GaAu (space group P4/nmm) was studied in PBE (remark: doubtful), where its mean Fermi velocity equals 8.676 10⁵ m/s.